{"compound": "monoclinic HfO2", "space_group": "P21/c", "system": "Hf-site Ba adjacent to Hf-site Zr, charge -1, spin 1/2, about C1 symmetry, nucleus: Hf with 7 O at 2.04 to 2.21 Å, 2.16 Å from the atom with the most spin", "method": "r²SCAN on HSE06 geometries", "remark": "this charge is never the stable one; the isotropic part lacks core polarization", "¹⁷⁷Hf isotropic hyperfine parameter a_iso [MHz]": -9.67, "¹⁷⁷Hf anisotropic hyperfine parameter b (A∥ = a + 2b) [MHz]": -0.52}